Computed values

With r2SCAN+rVV10, we obtain for AlSn2Se5F (C2/m, No. 12) a volume of 25 Å3/atom.

With r2SCAN, we obtain for Sn3Ge5 (I-42m) a volume of 27 Å3/atom.

With r2SCAN, we obtain for Nd3Tb3CrBiTe (P-6, No. 174) (spin polarization neglected) a volume of 29 Å3/atom.

With r2SCAN, we obtain for GdCu2AlCr8S16 (P-4m2, No. 115) a volume of 18 Å3/atom.